Calculated properties

Task: estimate the PBE0 result for Al24Ge5TcO48 (space group P2/m).
Answer: heat of formation -2.82 eV per atom

Task: estimate the r2SCAN+U+rVV10 result for AgCoO2 (space group P63/mmc).
Answer: bulk elastic modulus 195 GPa

Q: What does r²SCAN give for the (0001) Al6C3N2 surface (space group R-3m)?
A: The adsorption energy of intact CH4 (r²SCAN) is -0.07 eV.

Q: What does HSE06 give for ScCuGe (space group P-62m)?
A: The theoretical band gap is 0.00 eV.